Calculated properties

| compound | space group | functional | result |
|---|---|---|---|
| Nb4Si | P4/nbm | PET-MAD, harmonic, on a structure that the potential relaxed and DFT didn't | lowest Γ-point optical phonon frequency from a machine-learned potential (negative if imaginary) 26 1/cm; MLIP highest zone-center phonon frequency without the non-analytical correction 450 1/cm; lowest phonon frequency at cell-doubling wavevectors from a machine-learning potential (negative if imaginary) 9 1/cm; MLIP minimum phonon frequency ω_min (negative if imaginary, otherwise 0) 0 1/cm; highest phonon frequency from a machine-learned interatomic potential 452 1/cm; average vibrational frequency calculated with a machine-learned force field 192 1/cm |
| HfGe4Bi5 | Pm | PET-MAD, harmonic, on a structure that the potential relaxed and DFT didn't | lowest Γ-point optical phonon frequency from a machine-learned potential (negative if imaginary) -14 1/cm; MLIP highest zone-center phonon frequency without the non-analytical correction 295 1/cm; lowest phonon frequency at cell-doubling wavevectors from a machine-learning potential (negative if imaginary) -14 1/cm; MLIP minimum phonon frequency ω_min (negative if imaginary, otherwise 0) -14 1/cm; highest phonon frequency from a machine-learned interatomic potential 295 1/cm |
| Fe3Sb2 | R-3m | PET-OMat, harmonic, on a structure that the potential relaxed and DFT didn't | lowest Γ-point optical phonon frequency from a machine-learned potential (negative if imaginary) 77 1/cm; MLIP highest zone-center phonon frequency without the non-analytical correction 220 1/cm; lowest phonon frequency at cell-doubling wavevectors from a machine-learning potential (negative if imaginary) 51 1/cm; MLIP minimum phonon frequency ω_min (negative if imaginary, otherwise 0) 0 1/cm; highest phonon frequency from a machine-learned interatomic potential 229 1/cm; average vibrational frequency calculated with a machine-learned force field 137 1/cm |
| CaSi2Sb | P21 | a learned potential, harmonic, on a structure that the potential relaxed and DFT didn't | lowest Γ-point optical phonon frequency from a machine-learned potential (negative if imaginary) -29 1/cm; MLIP highest zone-center phonon frequency without the non-analytical correction 521 1/cm; lowest phonon frequency at cell-doubling wavevectors from a machine-learning potential (negative if imaginary) -29 1/cm; MLIP minimum phonon frequency ω_min (negative if imaginary, otherwise 0) -29 1/cm; highest phonon frequency from a machine-learned interatomic potential 521 1/cm |
| BaTi4Cu2 | Cmmm | PET-OMat, harmonic, on a structure that the potential relaxed and DFT didn't | lowest Γ-point optical phonon frequency from a machine-learned potential (negative if imaginary) 6 1/cm; MLIP highest zone-center phonon frequency without the non-analytical correction 288 1/cm; lowest phonon frequency at cell-doubling wavevectors from a machine-learning potential (negative if imaginary) 2 1/cm; MLIP minimum phonon frequency ω_min (negative if imaginary, otherwise 0) 0 1/cm; highest phonon frequency from a machine-learned interatomic potential 288 1/cm; average vibrational frequency calculated with a machine-learned force field 162 1/cm |
| Ag2SrSe2 | I41/amd | a learned potential, harmonic, on a structure that the potential relaxed and DFT didn't | lowest Γ-point optical phonon frequency from a machine-learned potential (negative if imaginary) -5 1/cm; MLIP highest zone-center phonon frequency without the non-analytical correction 251 1/cm; lowest phonon frequency at cell-doubling wavevectors from a machine-learning potential (negative if imaginary) -6 1/cm; highest phonon frequency from a machine-learned interatomic potential 268 1/cm |
| Ba3HfSe5 | C2/c | PET-MAD, harmonic, on a structure that the potential relaxed and DFT didn't | lowest Γ-point optical phonon frequency from a machine-learned potential (negative if imaginary) 25 1/cm; MLIP highest zone-center phonon frequency without the non-analytical correction 218 1/cm; lowest phonon frequency at cell-doubling wavevectors from a machine-learning potential (negative if imaginary) 19 1/cm; MLIP minimum phonon frequency ω_min (negative if imaginary, otherwise 0) 0 1/cm; highest phonon frequency from a machine-learned interatomic potential 221 1/cm; average vibrational frequency calculated with a machine-learned force field 107 1/cm |
| Ba2TiSiP4 | Fddd | PET-MAD, harmonic, on a structure that the potential relaxed and DFT didn't | lowest Γ-point optical phonon frequency from a machine-learned potential (negative if imaginary) 33 1/cm; MLIP highest zone-center phonon frequency without the non-analytical correction 487 1/cm; lowest phonon frequency at cell-doubling wavevectors from a machine-learning potential (negative if imaginary) 27 1/cm; MLIP minimum phonon frequency ω_min (negative if imaginary, otherwise 0) 0 1/cm; highest phonon frequency from a machine-learned interatomic potential 496 1/cm; average vibrational frequency calculated with a machine-learned force field 211 1/cm |
| SrMg4O5 | Pmmn | PET-MAD, harmonic, on a structure that the potential relaxed and DFT didn't | lowest Γ-point optical phonon frequency from a machine-learned potential (negative if imaginary) 11 1/cm; MLIP highest zone-center phonon frequency without the non-analytical correction 691 1/cm; lowest phonon frequency at cell-doubling wavevectors from a machine-learning potential (negative if imaginary) 5 1/cm; MLIP minimum phonon frequency ω_min (negative if imaginary, otherwise 0) 0 1/cm; highest phonon frequency from a machine-learned interatomic potential 691 1/cm; average vibrational frequency calculated with a machine-learned force field 358 1/cm |
| CuAuGe | I-4m2 | PET-MAD, harmonic, on a structure that the potential relaxed and DFT didn't | lowest Γ-point optical phonon frequency from a machine-learned potential (negative if imaginary) 30 1/cm; MLIP highest zone-center phonon frequency without the non-analytical correction 268 1/cm; lowest phonon frequency at cell-doubling wavevectors from a machine-learning potential (negative if imaginary) 14 1/cm; MLIP minimum phonon frequency ω_min (negative if imaginary, otherwise 0) 0 1/cm; highest phonon frequency from a machine-learned interatomic potential 269 1/cm; average vibrational frequency calculated with a machine-learned force field 133 1/cm |
| NiIn4C2 | P-3 | PET-MAD, harmonic, on a structure that the potential relaxed and DFT didn't | lowest Γ-point optical phonon frequency from a machine-learned potential (negative if imaginary) 6 1/cm; MLIP highest zone-center phonon frequency without the non-analytical correction 1491 1/cm; lowest phonon frequency at cell-doubling wavevectors from a machine-learning potential (negative if imaginary) -24 1/cm; MLIP minimum phonon frequency ω_min (negative if imaginary, otherwise 0) -24 1/cm; highest phonon frequency from a machine-learned interatomic potential 1523 1/cm |
| Sc2RhO5 | Pmn21 | PET-OMat, harmonic, on a structure that the potential relaxed and DFT didn't | lowest Γ-point optical phonon frequency from a machine-learned potential (negative if imaginary) 11 1/cm; MLIP highest zone-center phonon frequency without the non-analytical correction 739 1/cm; lowest phonon frequency at cell-doubling wavevectors from a machine-learning potential (negative if imaginary) 5 1/cm; MLIP minimum phonon frequency ω_min (negative if imaginary, otherwise 0) 0 1/cm; highest phonon frequency from a machine-learned interatomic potential 739 1/cm; average vibrational frequency calculated with a machine-learned force field 372 1/cm |
| MgTaO | Cm | PET-MAD, harmonic, on a structure that the potential relaxed and DFT didn't | lowest Γ-point optical phonon frequency from a machine-learned potential (negative if imaginary) 7 1/cm; MLIP highest zone-center phonon frequency without the non-analytical correction 751 1/cm; lowest phonon frequency at cell-doubling wavevectors from a machine-learning potential (negative if imaginary) 3 1/cm; MLIP minimum phonon frequency ω_min (negative if imaginary, otherwise 0) 0 1/cm; highest phonon frequency from a machine-learned interatomic potential 751 1/cm; average vibrational frequency calculated with a machine-learned force field 305 1/cm |
| Ni3AlSn | P2/m | PET-MAD, harmonic, on a structure that the potential relaxed and DFT didn't | lowest Γ-point optical phonon frequency from a machine-learned potential (negative if imaginary) 13 1/cm; MLIP highest zone-center phonon frequency without the non-analytical correction 395 1/cm; lowest phonon frequency at cell-doubling wavevectors from a machine-learning potential (negative if imaginary) 6 1/cm; MLIP minimum phonon frequency ω_min (negative if imaginary, otherwise 0) 0 1/cm; highest phonon frequency from a machine-learned interatomic potential 406 1/cm; average vibrational frequency calculated with a machine-learned force field 201 1/cm |
| Cu3SiTe | Cmcm | PET-MAD, harmonic, on a structure that the potential relaxed and DFT didn't | lowest Γ-point optical phonon frequency from a machine-learned potential (negative if imaginary) -41 1/cm; MLIP highest zone-center phonon frequency without the non-analytical correction 304 1/cm; lowest phonon frequency at cell-doubling wavevectors from a machine-learning potential (negative if imaginary) -42 1/cm; MLIP minimum phonon frequency ω_min (negative if imaginary, otherwise 0) -42 1/cm; highest phonon frequency from a machine-learned interatomic potential 304 1/cm |
| Gd3O4 | P-3m1 | PET-OMat, harmonic, on a structure that the potential relaxed and DFT didn't | lowest Γ-point optical phonon frequency from a machine-learned potential (negative if imaginary) 7 1/cm; MLIP highest zone-center phonon frequency without the non-analytical correction 536 1/cm; lowest phonon frequency at cell-doubling wavevectors from a machine-learning potential (negative if imaginary) 3 1/cm; highest phonon frequency from a machine-learned interatomic potential 561 1/cm |